compound, space group, system, theory, remark, formation energy from the elements [eV atom⁻¹], expt.
KLaTa₂O₆, Fm3̄m, -, AM05, doubtful: it includes the strain energy of another functional's geometry, -2.74, -
Y5Ti3N8, I4/mmm, C2/m order with 58% unlike pairs, r²SCAN, -, -1.75, -
SiS₂, Pa3̄, -, r2SCAN+D3(BJ), -, -0.30, "SiS2 (Ibam): formation enthalpy -250.6 kJ/mol, or -0.8658 eV/atom (298 K)"
NiZrO3, R-3, -, rMS-RPBEl, doubtful: it includes the strain energy of another functional's geometry, -2.18, -